Calculated properties

formula; symmetry; case; functional; result
orthorhombic La₃As₂Se; Immm, no. 71; using the La₃As₂S cell parameters; LDA; calculated band gap 0.00 eV
tetragonal Ag₂CaSe₂; I4/mmm, no. 139; -; GGA-PBEsol; k (193 nm) 1.944
tetragonal Zn₄MgTe₅; I-4m2, no. 119; -; PET-MAD-S 1.6 (machine-learned potential); "modulus of rigidity (Hill average) 21.28 GPa; VRH Young's modulus 55.00 GPa; c11 77.91 GPa; c12 18.78 GPa; c13 34.99 GPa; c33 63.94 GPa"
tetragonal Sn₂Ru₂ZrHf; P-4m2, no. 115; -; GGA-PBEsol; lowest zone-centre optic mode frequency (negative when imaginary) 47.05 cm^-1